At the r2SCAN level, a (021) slab of ScO in No. 59 shows a work function of 3.84 eV.
At the r2SCAN level, a (103) slab of Ga2Au2Sr in No. 129 shows a work function of 3.70 eV.